| crystal | symmetry | system | functional | remark | result |
|---|---|---|---|---|---|
| rh-indium oxide | - | electron trapped by its own lattice distortion | DFT (r2SCAN) | no self-trapped carrier was found | trapping energy E_trap 0.00 eV |
| wolframite-type MgMoO4 | P2/c | self-trapped electron | DFT (r2SCAN) | - | trapping energy E_trap 0.29 eV; energy level below the conduction band minimum 0.96 eV; distortion energy E_dist 0.67 eV; hopping energy barrier E_hop 0.05 eV |
| C₁₈H₁₅CrNO₃ | P1̄, No. 2 | electron trapped by its own lattice distortion | r²SCAN+rVV10 | - | trapping energy E_trap 0.10 eV; energy level below the conduction band minimum 0.33 eV; distortion energy E_dist 0.23 eV |
| HgCd₂S₃ | Cmc2₁, No. 36 | hole trapped by its own lattice distortion | r²SCAN+rVV10 | no self-trapped carrier was found | trapping energy E_trap 0.00 eV |
| chalcopyrite magnesium germanium phosphide | - | electron trapped by its own lattice distortion | DFT (r2SCAN) | no self-trapped carrier was found | trapping energy E_trap 0.00 eV |
| CuAu-I ordered InGaAs₂ | P4̄m2, No. 115 | hole trapped by its own lattice distortion | r²SCAN+rVV10 | no self-trapped carrier was found | trapping energy E_trap 0.00 eV |
| In₆TeO₁₂ | R3̄, No. 148 | electron trapped by its own lattice distortion | DFT (r2SCAN) | no self-trapped carrier was found | trapping energy E_trap 0.00 eV |
| niobium oxytrifluoride (NbOF₃) | Cmcm, No. 63 | electron trapped by its own lattice distortion | r²SCAN+rVV10 | - | trapping energy E_trap 0.10 eV; energy level below the conduction band minimum 0.77 eV; distortion energy E_dist 0.67 eV |
| SnB₂O₃F₂ | P31m, No. 157 | hole trapped by its own lattice distortion | r²SCAN+rVV10 | - | trapping energy E_trap 0.83 eV; energy level above the valence band maximum 2.10 eV; distortion energy E_dist 1.27 eV; hopping energy barrier E_hop 0.39 eV |
| Mg₄TiN₄ | P1̄, No. 2 | electron trapped by its own lattice distortion | DFT (r2SCAN) | no self-trapped carrier was found | trapping energy E_trap 0.00 eV |
| NaNdTiO₄ | P4/nmm, No. 129 | hole trapped by its own lattice distortion | DFT (r2SCAN) | The perfect crystal gains by a distortion that a defect or a carrier set off in another calculation, so it is probably unstable at 0 K, and these numbers are for the undistorted form | trapping energy E_trap 0.51 eV; energy level above the valence band maximum 1.64 eV; distortion energy E_dist 1.13 eV; hopping energy barrier E_hop 0.06 eV |
| Bi₃InMo₂O₁₂ | C2/c, No. 15 | hole trapped by its own lattice distortion | DFT (r2SCAN) | - | trapping energy E_trap 0.35 eV; energy level above the valence band maximum 0.94 eV; distortion energy E_dist 0.59 eV |